Simulation summary

crystal & symmetry & theory & real part of the relative permittivity at 633 nm & ε2 at 633 nm \\
\hline
LiBaRh2As2 & P-3m1 & DFT-r2SCAN & -0.47 & 15 \\
Ag5GaAl2 & Immm & DFT-r2SCAN & -21 & 20 \\
Sr2AgZn & Amm2 & DFT-r2SCAN & -8.4 & 8.4 \\
La2IrPdGe4 & Amm2 & DFT-r2SCAN & 0.05 & 14 \\
PrHg & Pm-3m & DFT-r2SCAN & -3.5 & 18 \\
Fe3Co & P2/m & DFT-r2SCAN & -2.5 & 19 \\
Pd8Si2Bi & C2/m & DFT-r2SCAN & -4.6 & 18 \\
AgZnAl6 & Amm2 & DFT-r2SCAN & -35 & 28 \\
TiNb3In2C2 & P3m1 & DFT-r2SCAN & 8.0 & 17 \\
PtCu9Au2 & P4/mmm & DFT-r2SCAN & -12 & 13 \\
CaZn11Ga & C2/m & DFT-r2SCAN & -23 & 38 \\
LiNiGa & P63/mmc & DFT-r2SCAN & -9.0 & 10 \\